Calculated properties

monoclinic Ga2O3, Al_Ga-Fe_Ga pair, charge 0, spin 5/2, on the Ga site with 6 O at a mean 2.00 Å and the Ga site with 6 O at a mean 2.00 Å, about C1 symmetry, nucleus: Fe with 6 O at 1.96 to 2.14 Å, part of the defect and with the most spin
functional: PBEsol on HSE06 geometries
remark: transition-metal guests' couplings missed their lab check; the orbital term is left out, and may be large
⁵⁷Fe isotropic HFC constant: -16.2 MHz
⁵⁷Fe dipolar hyperfine parameter A_dip (A∥ = A_iso + 2A_dip): 0.16 MHz